Calculated properties

We ran PBEsol+D3(BJ) on Zn7S3Se2Te2 in Imm2 and found that its calculated minimum direct energy gap is 0.775 eV.
We ran r²SCAN on NbSc2SrO6 in No. 155 and found that its density of states at the Fermi energy is 0.523 states/eV per atom.
We ran WC on Zn3CdMg2Se6 in No. 156 ((11-20)-plane biaxial strain: +0.5%) and found that its electron band mass is 0.12 mₑ.
When cubic copper nitride (under uniaxial strain of -3.6% in the [001] direction) is calculated with GGA-PBEsol, the ΔE vs. the undeformed cell is 17.18 meV per atom and the uniaxial normal stress (compression negative) is -11.09 GPa.
When Ca3PCl3 perovskite (strained +1.2% in shear between [110] and [001]) is calculated with GGA-PBEsol, the lowest optical phonon frequency at Γ (imaginary shown as negative) is 66.64 1/cm, the average ε_∞ is 4.634 and the direction-averaged n(0) is 2.153.
We ran PBE+U on CoZnV2O7 in C2 and found that its largest local magnetic moment (spin contribution) is 2.670 Bohr magnetons.
We ran GGA-PBE on PdAgKBr4 in No. 47 and found that its cell volume per atom is 31 Å3/atom.
As measured, unstrained PbSe (cubic, Fm-3m) has a band gap of 0.27 eV (300 K). We ran PW91 on rock-salt lead selenide in No. 225 ((001)-plane biaxial strain: +1.6%) and found that its calculated band gap is 0.5 eV.
We ran rSCAN on Mn2Ti Laves phase (under uniaxial strain of -3% in the [1-100] direction) and found that its D(E) averaged from about 0.4 eV below to about 0.4 eV above E_F is 1.158 states/eV per atom.
We ran SevenNet-0 (machine-learned potential) on ZrBaO2 in No. 160 and found that its Voigt–Reuss–Hill shear modulus is 21.69 GPa, its Young's modulus (Voigt–Reuss–Hill average) is 60.00 GPa, its second-order elastic constant C11 is 134.6 GPa, its second-order elastic constant C12 is 101.7 GPa, its second-order elastic constant C13 is 50.42 GPa and its second-order elastic constant C33 is 114.4 GPa.
We ran GGA-PBEsol on Si5CGe4 in No. 160 ((0001)-plane biaxial strain: +2%) and found that its lattice constant a is 3.840 Å, its unit-cell parameter c is 46.03 Å, its density is 3.754 g/cm^3, its mean nearest-neighbor separation is 2.266 Å, its distance from germanium to the closest atom in its first coordination shell is 2.366 Å and its largest Ge–ligand distance in the first coordination shell is 2.394 Å.
We ran rSCAN on Fe3LaSi2 in No. 191 ((0001)-plane biaxial strain: -1.2%) (remark: doubtful) and found that its ΔE vs. the undeformed cell is 3.113 meV per atom.